Simulation summary

formula  symmetry  case  theory  remark  result
V3B2(100) surface  P4/mbm  5.7 Å film  DFT (r2SCAN)  -  density of states within about 0.2 eV of the Fermi level 0.832 states/eV per atom
β-Si3N4  P6_3/m  neutral V_Si, 28-atom cell, Si-rich  PBE+D3  doubtful: it includes the strain energy of another functional's geometry  formation energy 11.21 eV
GeSi2N4  Pm  Ga_Ge (site 1 of 2), 1 in 4  DFT-PBEsol  -  substitution energy 1.05 eV
LiCl  P3m1  Se_Cl, 1 in 18  MACE-MPA-0 (machine-learned potential)  -  substitution energy 3.25 eV